Crystal & Symmetry & Case & Theory & Remark & Result \\
\hline
Co2AgS4 & I41/amd & Bi substituting for Ag, 1 in 4 & DFT (r2SCAN) & - & density of states within about 0.4 eV of the Fermi level 0.343 states/eV per atom \\
TiS3 & Cmcm & sheet, 3 layers & r2SCAN+D3(BJ) & - & ionization energy 5.52 eV \\
Al4Se3S3 & Cm & - & rVV10 & doubtful & mean electron effective mass 0.26 m_e \\
MgZn$_{4}$S$_{4}$Te (11-20) surface & R3m & 7.9-Å-thick slab & PBEsol+D3(BJ) & - & surface energy 0.69 J/m2 \\
SrCuPtGe$_{2}$ (100) surface & I-4m2 & 12.9-Å-thick slab & optB86b-vdW & - & calculated band gap 0.00 eV \\
Bi2SiO5 & Cmc21 & - & DFT (r2SCAN) & - & median energy of the optical transitions 7.552 eV \\
Ni$_{2}$Rh$_{2}$Pd & Immm & - & r2SCAN+rVV10 & - & calculated band gap 0.00 eV \\
In$_{2}$O$_{3}$ (11-20) surface & R-3 & 11.1-Å-thick slab & PET-OMAD-S (machine-learned potential) & - & surface energy 1.19 J/m2 \\
zircon-type EuCrO$_{4}$ (110) surface & - & 7.7-Å-thick slab & DFT-PBEsol & - & net magnetic moment 1.17 μB/atom \\
Mg3PtAu2 & P4/mmm & (101) surface, 12.1 Å film & DFT (r2SCAN) & - & mean distance to the nearest neighbour 2.711 Å; distance between the film's outermost nuclei 10.94 Å; shortest distance between two atoms 2.603 Å \\
Pd$_{8}$SnPb$_{3}$ & Pm & - & WC & doubtful: it includes the strain energy of another functional's geometry & energy of mixing from Pd2Sn and Pd2Pb in the Pnma structure 5.082 meV/atom \\
CaMnF$_{6}$ (010) surface & C2/m & 14.3-Å-thick slab & DFT-PBEsol & - & largest spin moment on one atom 2.475 μB \\
TiNi$_{9}$Sb$_{2}$ & P4/mmm & neutral Ti monovacancy (V$_{\mathrm{Ti}}$), pure-element reservoirs, 48-atom supercell & DFT (LDA) & doubtful: it includes the strain energy of another functional's geometry & formation energy 3.93 eV \\
Rh$_{5}$NiIn$_{6}$ (001) surface & P2/m & 13.7-Å-thick slab & hybrid DFT (HSE06) & doubtful: it includes the strain energy of another functional's geometry & surface energy 1.18 J/m2 \\
orthorhombic SiS2 & Ibam & V substituting for Si, 1 in 12 & DFT (r2SCAN) & - & calculated widest gap near the Fermi level 1.009 eV; calculated gap between filled and empty levels 1.009 eV \\
PdNiCuSn & I-4m2 & Ga-for-Sn substitution (Ga$_{\mathrm{Sn}}$), sublattice concentration 1/8 & DFT-PBEsol & - & density of states within about 0.4 eV of the Fermi level 0.417 states/eV per atom \\
Al$_{3}$BN$_{2}$P$_{2}$ (11-20) surface & P3m1 & 4.9-Å-thick slab & HSE12s & - & calculated band gap 2.17 eV \\
CaF$_{2}$ & Fm-3m & Cr-for-Ca substitution (Cr$_{\mathrm{Ca}}$), sublattice concentration 1/8 & r2SCAN+rVV10 & - & net spin moment of the cell 4 μB; largest spin moment on one atom 3.443 μB \\
EuCoGe$_{3}$ & I4mm & Pb-for-Ge substitution (Pb$_{\mathrm{Ge}}$) (6-fold site), sublattice concentration 1/15 & DFT (r2SCAN) & - & density of states within about 0.4 eV of the Fermi level 1.214 states/eV per atom; spin polarisation near the Fermi level 68.20 %; net spin moment of the cell 33.69 μB; largest spin moment on one atom 6.768 μB \\
Sr$_{2}$Zn$_{4}$InAl$_{3}$ & C222 & Li-for-Zn substitution (Li$_{\mathrm{Zn}}$) (site 2 of 3), sublattice concentration 1/12 & r2SCAN+D4 & doubtful & substitution energy 0.48 eV \\
CaPbTi$_{2}$O$_{6}$ & Amm2 & neutral O monovacancy (V$_{\mathrm{O}}$) (site 1 of 4), pure-element reservoirs, 30-atom supercell & DFT-PBEsol & - & formation energy 5.57 eV \\
Fr4OCl2 & I4/mmm & - & HISS & - & calculated band gap 1.73 eV \\
ScIrGa (001) surface & Pnma & 3.7-Å-thick slab & DFT-PBEsol & - & density of states within about 0.2 eV of the Fermi level 0.469 states/eV per atom \\
Hf$_{3}$ZrS$_{8}$ & R-3m & - & r2SCAN+D3(BJ) & - & volume 22.8 Å³/atom \\